Calculated properties

crystal  symmetry  case  theory  remark  formation energy [eV]
In2GaAl3Sb6  P1  neutral Sb vacancy (site 3 of 3), 36-atom cell, from the pure elements  BEEF-vdW  doubtful: it includes the strain energy of another functional's geometry  2.16
AsMg2Ni3  R-3m  neutral As on the Ni site, 24 atoms per supercell, pure elements as reference  revTPSS  doubtful: it includes the strain energy of another functional's geometry  0.97
N5Nb2Ta2V  P-6m2  neutral Nb monovacancy, 40 atoms per supercell, pure elements as reference  SOGGA  doubtful: it includes the strain energy of another functional's geometry  4.42
InTi2W  P4/mmm  neutral Ti monovacancy, 32 atoms per supercell, pure elements as reference  HSE06  doubtful: it includes the strain energy of another functional's geometry  3.37
K2TeI4  I4/mmm  neutral I vacancy, 28-atom cell, from the pure elements  PET-OMat-S (machine-learned potential)  -  1.63
CaFeIrP2  I-4m2  neutral P monovacancy, 25 atoms per supercell, pure elements as reference  HSE06  doubtful: it includes the strain energy of another functional's geometry  3.31
BGaP2  Pm  neutral Ga on the B site (site 1 of 3), 24 atoms per supercell, pure elements as reference  PET-OMat-S (machine-learned potential)  -  -0.58
Au6CaLa5  C2/m  neutral native Ca interstitial, 24 atoms per supercell, pure elements as reference  r2SCAN+SOC  doubtful: it includes the strain energy of another functional's geometry  1.76
S9TaTeW4  R3m  neutral S monovacancy (site 6 of 9), 45 atoms per supercell, pure elements as reference  HSE06  doubtful: it includes the strain energy of another functional's geometry  2.61
BaPdGeSi2  I4mm  neutral Pd-on-Si antisite, 45-atom cell, from the pure elements  r2SCAN-L  doubtful: it includes the strain energy of another functional's geometry  -0.17
Co3Ga2Al  P4/mmm  neutral Co-on-Al antisite, 24-atom cell, from the pure elements  SevenNet-0 (machine-learned potential)  -  1.73
La3STe2  P-3m1  neutral La monovacancy (next to 6 Te), 24 atoms per supercell, pure elements as reference  PET-OMat-S (machine-learned potential)  -  1.41